Computed values

## bare, unpassivated (10-10) AlN, Al atom (in C4H10Al; bonded to 2 C, and to 2 N of the surface) of reacted AlEt3 (split into C4H10Al (on Al and N) and C2H5 (on Al)), surface coverage 1.08 nm⁻²
PBEsol ΔSCF on r2SCAN+rVV10 geometries results
remark: not checked against measurements; other products may be lower
Al 2p3/2 core-level shift (CLS) referenced to Al with 3 bonded C neighbors in the isolated AlEt3 molecule: -0.52 eV